Calculations on a vacancy on the Sr sublattice (VSr) in B2 S6 Sr3 in C2/c (crystallographic site 4e, x/a = 0, y/b = 0.02, z/c = 0.25) with r²SCAN with HSE06 band edges yield a zero-phonon energy for electron capture at a centre of charge -1 of 2.09 eV, a dFC (electron capture, initial charge state -1) of 0.75 eV, a ⟨ħω⟩ (e⁻ capture, initial q = -1) of 41 meV, a S (Huang–Rhys, lower bound) for e⁻ capture at q = -1 of 18.5, a classical ΔEb for nonradiative electron capture at charge -1 of 0.59 eV and a vertical emission energy for radiative electron capture by the -1 state of 1.34 eV. With DFT (r2SCAN), we obtain for the (10-10) Ag3 Al2 La1 surface in P6/mmm (a half-occupied layer of LaAg termination above Al) an E_surf of 1.23 J m⁻². With DFT (r2SCAN), we obtain for a calcium divacancy (VCa–VCa) in cubic CaF2 (remark: v_Ca–v_Ca(-3) may not be converged) an Eb for (V_Ca-V_Ca) (q = -3) from V_Ca (q = -2) + V_Ca (q = -1) (energy cost of separating the pair) of -0.50 eV. Calculations on interstitial S (S_i) in Lu1 Na1 S2 in R-3m with r²SCAN with HSE06 band edges yield a zero-phonon energy for electron capture at a centre of charge +1 of 2.78 eV, a dFC (electron capture, initial charge state +1) of 0.53 eV, a ⟨ħω⟩ (e⁻ capture, initial q = +1) of 29 meV, a S (Huang–Rhys, lower bound) for e⁻ capture at q = +1 of 18.4, a classical ΔEb for nonradiative electron capture at charge +1 of 2.42 eV and a vertical emission energy for radiative electron capture by the +1 state of 2.25 eV. Calculations on a vacancy on the Co sublattice (VCo) in Co1 Ge1 Te1 in Pbca with r²SCAN with HSE06 band edges yield a zero-phonon energy for electron capture at a centre of charge +1 of 0.49 eV, a dFC (electron capture, initial charge state +1) of 0.05 eV, a vertical emission energy for radiative electron capture by the +1 state of 0.44 eV and an emission linewidth at room temperature for electron capture by the +1 charge state of 0.11 eV. With r²SCAN with HSE06 band edges, we obtain for interstitial Be (Be_i) in Be1 Mg1 O2 in Pna21 (remark: further charges may be stable) a number of unpaired electrons (q = +2) of 0.00, a number of unpaired electrons (q = +1) of 1 and a number of unpaired electrons (q = 0) of 0.00. With r²SCAN+rVV10, we obtain for the (010) surface of Sn2P2Se6 in P21/c (ending in Se over half a plane of Se and Sn) a mean in-plane tensile surface stress of 0.2 N/m. With hybrid DFT (HSE06), we obtain for the (0001) O6 Si1 Sr1 Te1 surface in P312 (a half-occupied layer of Sr termination above 3 O, from the bulk band edges) an ionization energy of 5.19 eV. Calculations on the (001) Ir1 O12 Sr4 Ti3 surface in P4/m (Ti2O4 termination above Sr2O2, from the bulk band edges) with hybrid DFT (HSE06) yield an EA of 4.53 eV. Calculations on the (011) surface of CsErSiS4 in P212121 (ending in S (out of 3 S) over half a plane of Er, S, Si, 2 S (out of 3 S) and Cs) with r²SCAN+rVV10 (remark: 4f levels left out) yield a filled surface-state level above Ev of 0.30 eV and a mean in-plane tensile surface stress of 0.2 N/m. Calculations on the (101) Bi1 Ca4 O1 Sb1 surface in I4mm (a half-occupied layer of CaO termination above Ca) with r²SCAN+rVV10 yield an averaged surface energy E_surf of 0.93 J m⁻² and an azimuthally averaged mean surface stress (tensile > 0) of -0.1 N/m. Calculations on a vacancy on the Hg sublattice (VHg) in ordered HgGe0.5Si0.5As2 in I-4 (Wyckoff position 2c at (0, 0.5, 0.25)) with hybrid DFT (HSE06) yield a (1-/0) charge transition level above the VBM of 0.04 eV and a (1-/0) charge transition level below the CBM of 0.05 eV. With r²SCAN+rVV10, we obtain for the (10-14) Ce1 Rb1 Te2 surface in R-3m (Te termination above RbCe) a shift of the outer Te atoms toward the vacuum, relative to the slab midplane of 0.03 angstrom. With DD-RSH-CAM, we obtain for a vacancy on the N sublattice (VN) in β-TaON in P21/c a (1+/3+) charge transition level above the VBM of 1.91 eV and a (1+/3+) charge transition level below the CBM of 1.47 eV. With hybrid DFT (HSE06), we obtain for the (110) β-CaB4O7 surface (BO termination above 2 O, from the bulk band edges) an EA of -0.48 eV. Calculations on a Ca-on-Ba antisite (CaBa) in walstromite (BaCa2Si3O9) (optimal growth conditions for forming the defect) with r²SCAN with HSE06 band edges yield a formation energy for EF in the middle of the band gap of 0.33 eV.